Simulation summary

Q: What does rev-vdW-DF2 give for the reaction Ta((CH3)3CN)(N(CH3)2)3(NH2)* → Ta((CH3)3CN)(N(CH3)2)2(NH2)* + N(CH3)2* on N-terminated ε-TaN(10-11) (remark: this method missed its lab check)?
A: The reaction barrier measured from the adsorbed reactant is 0.60 eV.

Task: estimate the optB88-vdW//rev-vdW-DF2 result for H₂_ad → 2 H_ad on Ni(111) (remark: the same calculation in rev-vdW-DF2 missed its lab check; it probably has a faster way to split).
Answer: reaction barrier measured from the adsorbed reactant 0.10 eV and ETS relative to the gas-phase reactant -0.09 eV

Task: estimate the optB88-vdW//rev-vdW-DF2 result for the loss of one H atom from adsorbed TiH(NH)F to the N/Ti-terminated TiN(100) surface, leaving Ti(NH)F* and H* (remark: the same calculation in rev-vdW-DF2 missed its lab check).
Answer: reaction barrier measured from the adsorbed reactant 1.43 eV

Task: estimate the r2SCAN+rVV10//rev-vdW-DF2 result for the reaction H2* → 2 H* on Al/Sc-terminated Al3Sc(111) precovered with 10.3 H per nm² (1.16 nm² cell) (remark: the same calculation in rev-vdW-DF2 missed its lab check on clean surfaces' barriers).
Answer: reaction barrier measured from the adsorbed reactant 0.77 eV, ETS − E(separately adsorbed products) 0.84 eV, ETS relative to the gas-phase reactant 0.65 eV and transition-state energy relative to that on the clean surface, both referenced to the gas phase 0.51 eV

Q: What does RPBE//rev-vdW-DF2 give for Co(CH₂CHCH₂)* → Co(CH₂CHCH)* + H* on Si-precovered Co/Si-terminated CoSi(100) (15.4 Si/nm²) (1.17 nm² cell) (remark: the surface itself rearranges; the layer rearranges into a higher form than its reference, and a lower one may exist; the barrier may be too low, as DFT didn't follow the whole path)?
A: The reaction barrier measured from the adsorbed reactant is 1.27 eV and the ETS − E(separately adsorbed products) is 1.14 eV.

Task: estimate the rev-vdW-DF2 result for the CH₂CH* fragmentation step giving CH₂* + CH* on a CoAl(110) slab with an Al/Co mixed termination (remark: this method missed its lab check).
Answer: reaction barrier measured from the adsorbed reactant 1.25 eV

Q: What does r2SCAN+rVV10//rev-vdW-DF2 give for *Ru(CO)₃ → *Ru(CO)₂ + *CO on the Al-terminated (100) facet of RuAl (remark: the same calculation in rev-vdW-DF2 missed its lab check)?
A: The reaction barrier measured from the adsorbed reactant is 1.76 eV.

Q: What does RPBE//rev-vdW-DF2 give for the reaction Pt(CH3)3(Cp)* → Pt(CH2)(CH3)2(Cp)* + H* on Si-terminated PtSi(011) (axes b < a < c) (remark: the reactant is unbound in this method, so this means little)?
A: The reaction barrier measured from the adsorbed reactant is 1.34 eV.

Task: estimate the optB88-vdW//rev-vdW-DF2 result for CH₃CH₂CH₂CH* dissociation to CH₃CH₂CH₂C* and H* on NiSi(010) with mixed Ni/Si termination (indexed with b < a < c) (remark: the same calculation in rev-vdW-DF2 missed its lab check).
Answer: reaction barrier measured from the adsorbed reactant 0.92 eV

Task: estimate the rev-vdW-DF2 result for breakdown of Rh(C₂H₄)₂ already adsorbed on rhodium (111) into Rh(C₂H₄)* and C₂H₄* (remark: this method missed its lab check).
Answer: reaction barrier measured from the adsorbed reactant 0.09 eV

Task: estimate the r2SCAN+rVV10//rev-vdW-DF2 result for *CH₂N → *HCN + *H on Al₃Ta(110) (Al-terminated) (remark: the same calculation in rev-vdW-DF2 missed its lab check).
Answer: reaction barrier measured from the adsorbed reactant 1.69 eV

Task: estimate the r2SCAN+rVV10//rev-vdW-DF2 result for the reaction Mo(CH2CHCH2)Cp(CO)2* → Mo(CH2CHCH)Cp(CO)2* + H* on Mo(110) precovered with 2.9 CH2CHCH2 per nm² (1.75 nm² cell) (remark: the same calculation in rev-vdW-DF2 missed its lab check on clean surfaces' barriers; the layer rearranges into a higher form than its reference, and a lower one may exist; an adsorbed state may be short-lived; the search may have missed a lower arrangement of the layer; only an estimate, as no saddle converged).
Answer: reaction barrier measured from the adsorbed reactant 0.30 eV

Task: estimate the optB88-vdW//rev-vdW-DF2 result for the reaction Ru(EtCp)* → Ru(cyclo[C(CHCH3)CHCHCHCH])* + H* on Ru(10-11) (remark: the same calculation in rev-vdW-DF2 missed its lab check).
Answer: reaction barrier measured from the adsorbed reactant 0.69 eV

Q: What does r2SCAN+rVV10//rev-vdW-DF2 give for the reaction CH3C(CH)NCCH2* → CH3CCH* + CH2CN* on Si-terminated CoSi2(111) (remark: the same calculation in rev-vdW-DF2 missed its lab check)?
A: The reaction barrier measured from the adsorbed reactant is 1.17 eV.

Task: estimate the r2SCAN+rVV10//rev-vdW-DF2 result for the ring-opening step cyclo[CCHCHCHCH]* → CHCHCHCCH* on the Si-terminated NiSi₂(111) surface (remark: the same calculation in rev-vdW-DF2 missed its lab check).
Answer: reaction barrier measured from the adsorbed reactant 2.05 eV

Q: What does r2SCAN+rVV10//rev-vdW-DF2 give for the reaction Si2H6* → SiH3SiH2* + H* on Si-terminated C54-TiSi2(111) (remark: the same calculation in rev-vdW-DF2 missed its lab check)?
A: The reaction barrier measured from the adsorbed reactant is 0.05 eV and the ETS relative to the gas-phase reactant is -0.56 eV.

Q: What does RPBE//rev-vdW-DF2 give for OH_ads → H_ads + O_ads on IrAl(110), Al/Ir-terminated?
A: The reaction barrier measured from the adsorbed reactant is 0.90 eV.

Q: What does RPBE//rev-vdW-DF2 give for the reaction Al(iPr-amd)Cl* → AlCl* + iPr-amd* on Al-terminated θ-CuAl2(001) (iPr-amd: N,N'-diisopropylacetamidinate)?
A: The reaction barrier measured from the adsorbed reactant is 0.55 eV.

Task: estimate the r2SCAN+rVV10//rev-vdW-DF2 result for the surface reaction SiI₂CH₃(ad) → CH₃(ad) + SiI₂(ad) on Si-terminated MoSi₂(10-11) (hexagonal phase) (remark: the same calculation in rev-vdW-DF2 missed its lab check; the surface itself rearranges).
Answer: reaction barrier measured from the adsorbed reactant 1.86 eV

Q: What does rev-vdW-DF2 give for *SiClI₂ → *SiClI + *I on Mo₃Si(110) (Si-terminated) (remark: this method missed its lab check)?
A: The reaction barrier measured from the adsorbed reactant is 0.19 eV.

Task: estimate the rev-vdW-DF2 result for Si₂H₆(ads) → 2 SiH₃(ads) on W(110) (remark: this method missed its lab check; an adsorbate has partly split; it probably has a faster way to split).
Answer: reaction barrier measured from the adsorbed reactant 0.62 eV

Task: estimate the RPBE//rev-vdW-DF2 result for the reaction Ti(CH3NCH2)(N(CH3)2)* → Ti(N(CH3)2)* + CH3NCH2* on Si-terminated TiSi(210) (axes b < c < a) (remark: the saddle has no imaginary mode on a rigid slab).
Answer: reaction barrier measured from the adsorbed reactant 1.26 eV

Task: estimate the RPBE//rev-vdW-DF2 result for the dissociation of SiI₂OC(CH₃)(CHC(CH₃)(O))* into acac* and SiI₂* on Ru/Si-terminated RuSi(110) (CsCl structure) (acac: acetylacetonate).
Answer: reaction barrier measured from the adsorbed reactant 1.20 eV

Q: What does r2SCAN+rVV10//rev-vdW-DF2 give for the loss of one O atom from adsorbed IrO₃ to the Ir(111) surface, leaving IrO₂* and O* (remark: the same calculation in rev-vdW-DF2 missed its lab check)?
A: The reaction barrier measured from the adsorbed reactant is 0.34 eV.

Q: What does rev-vdW-DF2 give for *COH → *CO + *H on Al₃Ti(110) (Al-terminated) (remark: this method missed its lab check)?
A: The reaction barrier measured from the adsorbed reactant is 0.68 eV.

Task: estimate the rev-vdW-DF2 result for the elementary step Mo(NH₂)Cl₅* → Mo(HCl)(NH)Cl₄* on β-Mo₂N(001) with Mo/N termination (remark: this method missed its lab check; only an estimate, as no saddle converged; further bonds break past the saddle).
Answer: reaction barrier measured from the adsorbed reactant 1.15 eV

Q: What does r2SCAN+rVV10//rev-vdW-DF2 give for the reaction Ni(CH2CHCH2)(Cp)* → Ni(CH2CHCH)(Cp)* + H* on Al/Ni-terminated NiAl(110) (remark: the same calculation in rev-vdW-DF2 missed its lab check)?
A: The reaction barrier measured from the adsorbed reactant is 0.89 eV and the ETS relative to the gas-phase reactant is 0.23 eV.

Q: What does r2SCAN+rVV10//rev-vdW-DF2 give for the reaction SiIN(C(CH3)(NCH3))(CH3)* → SiN(C(CH3)(NCH3))(CH3)* + I* on Sc/Si-terminated ScSi(010) (axes c < a < b) (remark: the same calculation in rev-vdW-DF2 missed its lab check; the program warned about an electronic state; the barrier may be far too high, as the path may not begin at the reactant's lowest pose)?
A: The reaction barrier measured from the adsorbed reactant is 1.43 eV.

Task: estimate the RPBE//rev-vdW-DF2 result for the reaction CCN* → CN* + C* on Si-terminated tetragonal WSi2(112).
Answer: reaction barrier measured from the adsorbed reactant 1.68 eV

Q: What does rev-vdW-DF2 give for the decomposition AlClF* → AlF* + Cl* over Al-terminated γ-TiAl(110) (remark: this method missed its lab check)?
A: The reaction barrier measured from the adsorbed reactant is 0.46 eV.

Q: What does RPBE//rev-vdW-DF2 give for the reaction SiCl3F* → SiCl2F* + Cl* on Si-terminated TaSi2(10-12) (remark: the reactant is unbound in this method, so this means little)?
A: The reaction barrier measured from the adsorbed reactant is 0.76 eV.

Q: What does r2SCAN+rVV10//rev-vdW-DF2 give for the dissociation of CH₃N* into CH₃* and N* on the Si-terminated HfSi(210) surface (lattice parameters b < c < a) (remark: the same calculation in rev-vdW-DF2 missed its lab check)?
A: The reaction barrier measured from the adsorbed reactant is 1.79 eV.